Simulation summary

Calculations on S-site Se (Se(S)) (site 2 of 3) in Ag₂GeSbS₄ (space group Pmn2₁, #31) (1 out of 16) with PBEsol (remark: doubtful: it relaxed to a cell whose proportions differ from the given one's by over 8%) yield a substitution energy of 0.14 eV.
With HSE06+D3(BJ), we obtain for AlGaSn2Te2 (space group P2/m) an energy of mixing from GaSnTe and AlSnTe in the R-3m structure of -1.928 meV/atom.
Calculations on N-site C (C(N)) in SrCa₂ZnN (space group Pmmm, #47) (1 out of 6) with r²SCAN yield a lattice constant a of 4.893 Å, a lattice constant b of 4.900 Å, a lattice constant c of 5.297 Å, a mean distance from the doped site to its 6 nearest neighbours of 2.580 Å and a change in volume per atom of 1.866 %.
With GAM, we obtain for Rb₃K₂CuAs₂ (space group R-3m, #166) a bulk modulus of 14 GPa.